Simulation summary

Sr4ZrO6 (R-3c)
functional: DFT-HSE06
computed E_gap: 5.17 eV

(001) Hg3Bi4Sb2 surface (No. 2)
functional: r²SCAN+rVV10
surface energy per unit area: 0.42 J m⁻²

(100) Pd8Bi2Sb surface (No. 12)
functional: the study of adsorption in HSE06 (starting from r²SCAN's structures)
H adsorption energy (HSE06): -0.19 eV
S adsorption energy (HSE06): -0.504 eV
hydrogen adsorption energy minus sulfur adsorption energy with the HSE06 hybrid functional: 0.32 eV

ErTl7 (P4/mmm), (113) surface
functional: r²SCAN+rVV10
surface energy per unit area: 0.58 J m⁻²

Ba2GaN (No. 62), neutral N vacancy, N-rich
functional: DFT-r2SCAN
formation enthalpy: 1.46 eV

(10-10) Pd7B3 surface (No. 186)
functional: RPBE
work function Φ: 4.45 eV

Tm2Ni2In (No. 65)
functional: DFT-r2SCAN
ρ_calc: 9.80 g/cm³
E_hull (compound itself excluded from the hull): -35 meV atom⁻¹
N(EF): 0.49 per eV per atom

ScSF (No. 59)
functional: optB86b-vdW
computed E_gap: 1.57 eV

Ti47CrIn16 (Cm)
functional: DFT-r2SCAN
bulk modulus B: 101 GPa

Sc2BiSe (No. 187)
functional: DFT-r2SCAN
bulk modulus B: 71 GPa

Pb7Ni8SiI8O48 (No. 1)
functional: DFT-HSE06
ρ_calc: 6.23 g/cm³
E_hull (compound itself excluded from the hull): 43 meV atom⁻¹

rock-salt PbTe (Fm-3m)
functional: DFT-HSE06
computed min. direct gap: 1.19 eV
computed band gap with SOC: 0.23 eV
ρ_calc: 8.01 g/cm³
E_hull (compound itself excluded from the hull): -272 meV atom⁻¹
experiment: smallest direct gap = 0.32 eV (rocksalt, 300 K), band gap = 0.3 eV (rock-salt), density = 8.16 g/cm³ (given as specific gravity)